Computed values

We ran SevenNet-0 (machine-learned potential) on Ga4InP3Sb2 (space group Cm, no. 8) (remark: without LO-TO splitting) and found that its highest optical phonon frequency at Γ is 331 cm^-1.